Calculated properties

Ti(OMe)4 adsorbed on Si(111), with one H on each top Si atom, coverage 0.87 per nm², intact
functional: HSE06-D3//r2SCAN+rVV10
remark: not checked against measurements; counts from the monomer, though the vapour can be largely dimers
E_slab+ads − E_slab − E_ads,free: -0.60 eV

CO adsorbed on Ru(0001)
functional: optB88-vdW//rev-vdW-DF2
remark: the same calculation in rev-vdW-DF2 missed its lab check
chemisorption or physisorption energy (negative if bound): -1.99 eV
formation energy referenced to gas-phase CH4, H2O and H2: 0.65 eV

NO adsorbate on a dried a-SiO2 slab with strained, exposed Si and 1.4 free OH groups/nm², coverage 0.69 per nm², intact
functional: rev-vdW-DF2//r2SCAN+rVV10
remark: the same calculation in r2SCAN+rVV10 missed its lab check; one small patch, and a learned potential made the glass; the surface is metastable, as it has a lower form
E_slab+ads − E_slab − E_ads,free: -0.22 eV

SnMe4 adsorbed on hydroxylated α-Al2O3(0001), with 15.3 bridging OH per nm², coverage 0.73 per nm², intact
functional: HSE06-D3//r2SCAN+rVV10
remark: not checked against measurements
E_slab+ads − E_slab − E_ads,free: -0.63 eV